Calculated properties

We ran r²SCAN on amorphous SiO2/largely crystalline HfO2 with an oxide layer of 75% Pm and 25% W (remark: a learned potential made the glass) and found that its threshold shift is -0.418 V, its added thickness is 3.039 Å and its energy per cation from its crystalline oxide is -0.319 eV. We ran HSE06+SOC on Al0.75Ga0.25As0.5P0.5/Al0.625Ga0.375As0.4375P0.5625, coherently strained to (001)-oriented AlAs and found that its electron barrier from the first layer into the second is 0.027 eV, its hole barrier from the first layer into the second is -0.056 eV, its theoretical first layer's gap is 1.872 eV and its theoretical second layer's gap is 1.842 eV.